Calculated properties

rhombohedral TiTa$_{5}$Ge$_{3}$ in R3 | HSE06 | DOS near E$_{F}$ (about ±0.4 eV): 0.370 states/eV per atom
monoclinic Ge$_{3}$BiGaTe$_{6}$ in Cm, neutral Te vacancy (site 2 of 6), supercell size: 33 atoms | r2SCAN | DOS near E$_{F}$ (about ±0.4 eV): 0.295 states/eV per atom
Ga2SbBi in P-4m2, Sn substituting for Bi, 1 in 8 | HSE06 (remark: doubtful: it includes the strain energy of another functional's geometry) | ΔE$_{sub}$: 0.42 eV
tetragonal CdCoOS in P4/nmm, (100) face, 11.2 Å slab | LDA (remark: doubtful: it includes the strain energy of another functional's geometry) | surface energy γ: 1.09 J/m²